Σ13 (001) twist grain boundary in fcc Ir
functional: DFT (r2SCAN)
shortest Ir-Ir distance: 2.47 Å